## YbRu2P2 (I4/mmm)
DFT (r2SCAN) results
r2SCAN resistivity of a square wire of width 8 nm at 300 K: 20.9 uOhm cm

## full-Heusler LuNi2Sn
DFT (r2SCAN) results
flat-surface solar absorptance: 46 %
−Re(ε)/Im(ε) at a wavelength of 633 nm: 0.34
R at 633 nm: 59 %
T_vis (daylight, 10 nm thick film): 35 %
reflectance difference between polarizations at 633 nm: 0 points
average interband ε2 from 800 to 2500 nm: 28.0

## ThAu2Pb (Fm-3m)
PBEsol with the coupling to phonons results
electronic specific heat coefficient γ: 4.36 mJ/(mol K²)

## YAl2C2 (P-3m1)
DFT (PBEsol) results
phonon-limited resistivity along the most conductive direction at 300 K: 8.30 uOhm cm
ρ_max/ρ_min over crystal directions: 17.41
phonon-limited electrical resistivity at 77 K from the Ziman formula: 1.05 uOhm cm
phonon-limited temperature coefficient of resistivity α (300 K): 0.441 % per K
electron momentum relaxation time at 300 K (Drude model): 16.8 fs
ħω_p (PBEsol): 4.91 eV